Simulation summary

When the (100) surface of Sn4PSe3 (I4/mmm) (14.5 Å film) is calculated with HISS (remark: doubtful: it includes the strain energy of another functional's geometry), the surface energy is 0.18 J/m^2.
We ran r2SCAN on the (100) surface of Na3VBr6 (C2) (10.1 Å film) (remark: doubtful: the cells may differ in a second way, such as a distortion that only some of them made, so their differences needn't come from the stated change) and found that its surface energy is 0.17 J/m^2.
When the (001) surface of MoNiB2 (Pnma) (8.9 Å film) is calculated with MACE-MPA-0 (machine-learned potential), the surface energy is 2.60 J/m^2.
We ran BEEF-vdW on the (3 1 1) face of Pd3Ag (Pm-3m, cubic) (10.6 Å thick film) (remark: doubtful: it includes the strain energy of another functional's geometry) and found that its surface energy is 1.36 J/m^2.
When the (1 1 0) face of TiV5 (C2/m, monoclinic) (10.9 Å thick film) is calculated with PBEsol, the surface energy is 2.67 J/m^2.
When the (110) surface of RhPdZnAl (P4mm) (4.3 Å film) is calculated with BEEF-vdW (remark: doubtful: it includes the strain energy of another functional's geometry), the surface energy is 1.52 J/m^2.
We ran PET-OMat-S (machine-learned potential) on the (10-11) face of Ca5Pb3 (P63/mcm, hexagonal) (10.4 Å thick film) and found that its surface energy is 0.49 J/m^2.
We ran HSEsol on the (11-20) face of MgYAu2Zn2 (P-3m1, trigonal) (4.4 Å thick film) (remark: doubtful: it includes the strain energy of another functional's geometry) and found that its surface energy is 1.22 J/m^2.
When the (1 0 0) face of CaPdAlSi2 (I-4m2, tetragonal) (6.1 Å thick film) is calculated with r2SCAN, the surface energy is 1.23 J/m^2.
We ran PET-OMat-S (machine-learned potential) on the (11-20) face of LiNbO3-type LiReO3 (10.1 Å thick film) and found that its surface energy is 1.13 J/m^2.
When the (1 1 0) face of BaGeAs2 (I-42d, tetragonal) (15.8 Å thick film) is calculated with PET-MAD-S 1.6 (machine-learned potential), the surface energy is 0.46 J/m^2.
When the (1 0 0) face of Pd8SbSe2 (C2/m, monoclinic) (13.9 Å thick film) is calculated with HSE06 (remark: doubtful: it includes the strain energy of another functional's geometry), the surface energy is 0.50 J/m^2.
We ran r2SCAN+SOC on the (1 1 0) face of orthorhombic platinum silicide (Pnma, orthorhombic) (7.6 Å thick film) (remark: doubtful: it includes the strain energy of another functional's geometry) and found that its surface energy is 1.54 J/m^2.
When the (0 0 1) face of FrCdI3 (C2/m, monoclinic) (12.2 Å thick film) is calculated with r2SCAN, the surface energy is 0.06 J/m^2.
When the (110) surface of RuRhAlSi (F-43m) (4.2 Å film) is calculated with LDA (remark: doubtful: it includes the strain energy of another functional's geometry), the surface energy is 2.21 J/m^2.
We ran r2SCAN on the (001) surface of In5Sn2 (C2/m) (14.7 Å film) (remark: doubtful: it includes the strain energy of another functional's geometry) and found that its surface energy is 0.37 J/m^2.